{"formula": "Sc2Pt2Ge3", "sg": "Cmcm, No. 63", "xc": "HSE06", "electronic density of states near the Fermi level (within about 0.4 eV) [states/eV per atom]": 0.297}
{"formula": "SrZrSb", "sg": "I4/mmm", "case": "+2.4% biaxial strain in the (001) plane", "xc": "r2SCAN", "cell volume per atom [A^3/atom]": 30.6}
{"formula": "ordered Zn0.5Hg0.5GeP1.5As0.5", "sg": "P1, No. 1", "xc": "HSE06", "calculated smallest direct gap [eV]": 1.371}
{"formula": "gallium sesquioxide (Ga2O3)", "sg": "Pbcn, No. 60", "xc": "PBE0@PBE", "calculated band gap [eV]": 4.87, "experiment": "Ga2O3 (β, C2/m): band gap 4.8 eV (298 K)"}
{"formula": "Sc3RuIr2Ga3", "sg": "P-62m", "xc": "r2SCAN", "E_form [eV atom⁻¹]": -0.86}
{"formula": "Ba2SrLu4O9", "sg": "R32, No. 155", "case": "at a pressure of 15 GPa", "xc": "r2SCAN", "directionally averaged hole effective mass (harmonic mean) [m0]": 1.092}
{"formula": "MnAuCoGe", "sg": "F-43m, No. 216", "case": "cell parameters taken from MnRhCoGe", "xc": "HSE06", "B_0 [GPa]": 238}
{"formula": "In3P2As", "sg": "I4/mmm, No. 139", "xc": "AM05", "electronic density of states near the Fermi level (within about 0.2 eV) [states/eV per atom]": 0.516}
{"formula": "ZrNbMn2Ge2", "sg": "P4mm", "xc": "PET-OMat-S (machine-learned potential)", "elastic stiffness coefficient c44 [GPa]": 80.74, "ν_VRH": 0.261, "longitudinal wave velocity of the polycrystalline aggregate [km/s]": 5.747, "transverse sound velocity v_t of the polycrystalline aggregate [km/s]": 3.268, "elastic Debye temperature θ_D [K]": 431.4}
{"formula": "Mn2B3", "sg": "P6_3/mmc, No. 194", "xc": "PET-OMat-S (machine-learned potential)", "cell volume per atom [A^3/atom]": 8.0}
{"formula": "Ti2Ag3", "sg": "I4/mmm, No. 139", "xc": "r2SCAN", "net spin moment [μB/atom]": 0.45}
{"formula": "Fe5WSi4", "sg": "P4/mmm, No. 123", "xc": "PBEsol", "E_form [eV atom⁻¹]": -0.53}
{"formula": "PbRhF6", "sg": "R-3, No. 148", "case": "cell parameters taken from SnRhF6", "xc": "r2SCAN", "⟨d_NN⟩ [angstrom]": 1.984, "average nearest-neighbor distance at the 6-coordinate Pb site [angstrom]": 2.434}
{"formula": "ordered YIn0.5Ga0.5CO", "sg": "P3m1, No. 156", "xc": "DD-r2SCANH", "calculated smallest direct gap [eV]": 2.539}
{"formula": "SrAuAs", "sg": "P-6m2", "xc": "r2SCAN", "cell volume per atom [A^3/atom]": 25.0}
{"formula": "Ca2Fe2Ge2C", "sg": "C2/m, No. 12", "xc": "TM", "electronic density of states near the Fermi level (within about 0.2 eV) [states/eV per atom]": 0.458}